Simulation summary

FeIrSb5Te (C2/m), temperature: 300, grain: 50 by HSE -> 4-phonon scattering normalised by total scattering for heat-transporting modes at 300 K (phonon Boltzmann equation, HSE06 hybrid DFT) 2.5 %, phonon mean free path at 50% cumulative lattice thermal conductivity at 300 K (BTE, HSE06) 210.9 nm, ratio of polycrystalline to single-crystal lattice thermal conductivity for 50 nm grains at 300 K in HSE06 27 %
bismuth iron oxide Bi25FeO39 (P1) by r2SCAN+U, with HSE06's ε∞ -> highest Γ-point phonon frequency including LO–TO splitting 653 cm^-1
K4Pr2Se3S4 (P2), start: r²SCAN by GW (G0W0@r2SCAN) (remark: 4f levels left out) -> calculated E_g 2.20 eV
HfRu2Ir2Ga3 intermetallic (R3m) by r2SCAN+rVV10 -> atomic volume 14.3 Å³/atom
ZnSnTeO6 (P42nm) by r²SCAN -> formation enthalpy -1.50 eV per atom
Zr2O3S (Pcca), temperature: 300 by Boltzmann equation in r2SCAN -> r²SCAN-calculated mean κ_ph at 300 K 3.9 W m-1 K-1, average frequency-normalised phonon broadening at 300 K at the r2SCAN level 3.5 %, relative coherence contribution to the lattice thermal conductivity at 300 K (BTE, r2SCAN) 24.14 %
AgInSiSe4 (I-4), (110) surface by r2SCAN+rVV10 -> surface energy 0.78 J/m²
ScSbO4 (P2/c) by r²SCAN -> clamped-ion permittivity ε_∞ computed with the r2SCAN functional 4.19